Calculated properties

formula	space group	system	theory	remark	formation energy [eV]
YNiZn11	P-1	neutral Zn vacancy (next to 10 Zn), 26-atom cell, from the pure elements	r2SCAN	-	0.83
tetragonal ordered Ta3W0.5Mo0.5	No. 139	neutral W_Mo center, relative to the pure elements, supercell of 32 atoms	PET-OMAD-S (machine-learned potential)	-	0.24
rhombohedral Zr2Ti2CrN5	No. 160	neutral V_N center (next to 6 Ti), relative to the pure elements, supercell of 40 atoms	r²SCAN+rVV10	doubtful: it includes the strain energy of another functional's geometry	3.35
tetragonal Ba2Au4In3Sb	No. 115	neutral V_Ba center, relative to the pure elements, supercell of 30 atoms	r²SCAN+SOC	doubtful: it includes the strain energy of another functional's geometry	3.36
Cr4SnSe8	F-43m	neutral Sn-on-Se antisite (3-fold site), 26-atom cell, from the pure elements	TM	doubtful: it includes the strain energy of another functional's geometry	2.50
Rb2ReCl6	Fm-3m	neutral Cl vacancy, 36-atom cell, from the pure elements	r²SCAN+D3(BJ)-ATM	not the ground state; doubtful: it includes the strain energy of another functional's geometry	3.11
ScRh4Ga3	Pmmm	neutral Rh-on-Ga antisite (next to 4 Ga, 8 Rh and 2 Sc), 32-atom cell, from the pure elements	PET-OMAD-S (machine-learned potential)	-	1.63
Al4NAs3	C2	neutral Al vacancy (next to 4 As), 48-atom cell, from the pure elements	HSE06	doubtful: it includes the strain energy of another functional's geometry	2.98
IrRh4Al5	P4/mmm	neutral Al vacancy (site 2 of 3), 40-atom cell, from the pure elements	MS-PBEl	doubtful: it includes the strain energy of another functional's geometry	2.64
trigonal Ir2Cu3Al3	No. 156	neutral V_Ir center (next to 4 Al and 7 Cu), relative to the pure elements, supercell of 32 atoms	r2SCAN	-	1.63
monoclinic FrAg2CuSe2	No. 12	neutral Ag_Cu center, relative to the pure elements, supercell of 24 atoms	r²SCAN+D4	-	0.05
rhombohedral Cs3Ag3P2	No. 166	neutral Cs_i center, relative to the pure elements, supercell of 32 atoms	LDA	doubtful: it includes the strain energy of another functional's geometry	1.12
monoclinic ScPtIn2	No. 12	neutral O_i center, relative to the pure elements, supercell of 32 atoms	PBEsol	-	-2.43
cubic Nb6WRh	No. 200	neutral Rh_Nb center, relative to the pure elements, supercell of 32 atoms	PBEsol	-	-0.49
Cu2ZnO4	R3m	neutral O vacancy (site 2 of 4), 28-atom cell, from the pure elements	r²SCAN+rVV10	-	0.51
hexagonal LaPt2Ag3	No. 191	neutral Ag_Pt center, relative to the pure elements, supercell of 36 atoms	PET-MAD-S 1.6 (machine-learned potential)	-	0.62
YScB4	P6/mmm	neutral C interstitial, 24-atom cell, from the pure elements	LDA	doubtful: it includes the strain energy of another functional's geometry	1.79
tetragonal Mn2IrCo3Ga2	No. 115	neutral Ga_Ir center, relative to the pure elements, supercell of 32 atoms	r2SCAN	-	0.63
hexagonal ordered Cs2Rb0.5K0.5Sb	No. 187	neutral V_Sb center (next to 8 Cs and 3 Rb), relative to the pure elements, supercell of 32 atoms	PBEsol	-	2.29
hexagonal YPd2Sn	No. 194	neutral Pd_i center, relative to the pure elements, supercell of 32 atoms	optB88-vdW	doubtful: it includes the strain energy of another functional's geometry	-0.02
orthorhombic NbCoAl	No. 38	neutral Co_Al center (next to 4 Al, 2 Co and 6 Nb), relative to the pure elements, supercell of 36 atoms	r2SCAN	-	0.95
tetragonal NbWMo6	No. 123	neutral W_Mo center (site 1 of 3), relative to the pure elements, supercell of 32 atoms	OFR2	doubtful: it includes the strain energy of another functional's geometry	-0.03
trigonal HfSn4S6Se4	No. 156	neutral V_S center (site 4 of 6), relative to the pure elements, supercell of 45 atoms	PET-OMAD-S+D3(BJ) (machine-learned potential)	-	1.78
trigonal LaIrCoO6	No. 149	neutral H_i center, relative to the pure elements, supercell of 27 atoms	PBEsol	-	-0.82